We ran SOGGA11 on Sc3Sb2S [Immm, no. 71] (keeping the Sc3As2S lattice) and found that its density of states within about 0.2 eV of the Fermi level is 0.334 states/eV per atom.
We ran HSE06 on CuInSn [P42/mmc, no. 131] and found that its density of states within about 0.2 eV of the Fermi level is 0.352 states/eV per atom.
When RhP [Pnma, no. 62] is calculated with r2SCAN, the density of states within about 0.2 eV of the Fermi level is 0.412 states/eV per atom.
When Hf2ZnGa [P4/mmm, no. 123] is calculated with optB88-vdW, the density of states within about 0.2 eV of the Fermi level is 0.721 states/eV per atom and the mean Fermi velocity is 3.770 10⁵ m/s.
When AlB2-type MgB2 [P6/mmm] is calculated with PBEsol+SOC, the density of states within about 0.2 eV of the Fermi level is 0.233 states/eV per atom and the mean Fermi velocity is 8.503 10⁵ m/s.
We ran HSEsol on Co3Ga2B2 [Cmmm] and found that its density of states within about 0.2 eV of the Fermi level is 0.356 states/eV per atom.
We ran HSE06 on HfPdNiCu [Pmmm, no. 47] and found that its density of states within about 0.2 eV of the Fermi level is 0.452 states/eV per atom and its mean Fermi velocity is 4.630 10⁵ m/s.
When Y4ZnSi3 [P4/mmm, no. 123] is calculated with rev-vdW-DF2, the density of states within about 0.2 eV of the Fermi level is 0.793 states/eV per atom.
We ran PBEsol on ScCo3B2 [P6/mmm, no. 191] and found that its density of states within about 0.2 eV of the Fermi level is 0.511 states/eV per atom.
We ran r2SCAN on CoCuAg8 [Cmmm] (on the lattice of CoCuPt8) (remark: doubtful) and found that its density of states within about 0.2 eV of the Fermi level is 0.252 states/eV per atom.
When TaW2CN2 [Amm2, no. 38] is calculated with LAK, the density of states within about 0.2 eV of the Fermi level is 0.348 states/eV per atom.
We ran r2SCAN on SrCu3Zn2 [P6/mmm, no. 191] and found that its density of states within about 0.2 eV of the Fermi level is 0.319 states/eV per atom, its Drude plasma energy (mean over directions) is 6.599 eV, its Drude plasma energy (in the basal plane) is 5.492 eV, its Drude plasma energy (along c) is 8.385 eV, its resistivity times mean free path, ρλ (mean over directions) is 10.87 10⁻¹⁶ Ω m² and its resistivity times mean free path, ρλ (in the basal plane) is 14.60 10⁻¹⁶ Ω m².
When BaMg2Zn2 [C2/m] is calculated with HSE06, the density of states within about 0.2 eV of the Fermi level is 0.597 states/eV per atom.
We ran HSEsol on Cd4SnS5 [I4/mmm, no. 139] (keeping the Pb4SnS5 lattice) and found that its density of states within about 0.2 eV of the Fermi level is 0.059 states/eV per atom.
We ran PBEsol on SrCuPtSn2 [I-4m2, no. 119] and found that its density of states within about 0.2 eV of the Fermi level is 0.470 states/eV per atom, its Drude plasma energy (mean over directions) is 5.392 eV, its Drude plasma energy (in the basal plane) is 5.296 eV, its Drude plasma energy (along c) is 5.578 eV, its resistivity times mean free path, ρλ (mean over directions) is 12.98 10⁻¹⁶ Ω m² and its resistivity times mean free path, ρλ (in the basal plane) is 12.58 10⁻¹⁶ Ω m².
We ran PBEsol on TiCo4Pt [F-43m] and found that its density of states within about 0.2 eV of the Fermi level is 1.497 states/eV per atom, its spin polarisation near the Fermi level is -70.88 %, its shear modulus (Hill average) is 89.13 GPa, its Young's modulus (Hill average) is 236.7 GPa, its elastic constant C11 is 339.3 GPa and its elastic constant C12 is 173.6 GPa.
We ran optB88-vdW on CaAg3Ga2 [Cmmm] (+2% biaxial strain in the (001) plane, other dimensions held) and found that its density of states within about 0.2 eV of the Fermi level is 0.370 states/eV per atom.
We ran PBEsol on TaVPt6 [Cmmm] (+2.4% biaxial strain in the (001) plane, other dimensions held) and found that its density of states within about 0.2 eV of the Fermi level is 0.637 states/eV per atom, its spin polarisation near the Fermi level is 21.90 %, its largest spin moment on one atom is 0.853 μB, its energy relative to the unstrained cell is 33.36 meV/atom and its mean in-plane stress, positive in tension is 13.91 GPa.
We ran r2SCAN on Fe3CoMn2 [P4/mmm, no. 123] (P = 10 GPa) (remark: doubtful) and found that its density of states within about 0.2 eV of the Fermi level is 0.743 states/eV per atom, its spin polarisation near the Fermi level is -7.31 % and its largest spin moment on one atom is 2.634 μB.
We ran HSE06 on body-centered cubic Ta (+1.2% [111] uniaxial strain) and found that its density of states within about 0.2 eV of the Fermi level is 1.080 states/eV per atom, its mean Fermi velocity is 6.999 10⁵ m/s, its energy relative to the unstrained cell is 1.485 meV/atom and its uniaxial stress, positive in tension is 2.430 GPa.
When SnSi4C [Imm2, no. 44] is calculated with OFR2, the density of states within about 0.2 eV of the Fermi level is 0.148 states/eV per atom.
We ran revTPSS on BaScAl [P4/nmm, no. 129] and found that its density of states within about 0.2 eV of the Fermi level is 0.704 states/eV per atom.
We ran HSE06 on Cd7Sn3 [C2/m, no. 12] and found that its density of states within about 0.2 eV of the Fermi level is 0.328 states/eV per atom.
We ran r2SCAN+SOC on Y3Pd2Al [P4/mmm, no. 123] and found that its density of states within about 0.2 eV of the Fermi level is 0.553 states/eV per atom.